Simulation summary

N_O in low-density a-InGaZnO4 (5.24 g/cm³) (charge -1, as a nitride ion, with N bonded to Zn at 1.84 Å, Ga at 1.87 Å, In at 2.13 Å, In at 2.27 Å) was studied in r²SCAN (remark: a learned potential made the glass), where its harmonic wavenumber of the highest localised defect vibration (host immobilised) equals 746 cm-1 and its net charge on that N (Bader partitioning) equals -1.55 e.